Calculated properties

Q: What does derived from G0W0 from HSE06 give for triclinic PbCd5O2(OH)6F4 (space group P1)?
A: The widening of HSE06's gap by G0W0 is 1.06 eV.

Q: What does derived from G0W0 from HSE06 give for rhombohedral InGa3Te8Cl12 (space group R32) (start: HSE06)?
A: The widening of HSE06's gap by G0W0 is 0.86 eV.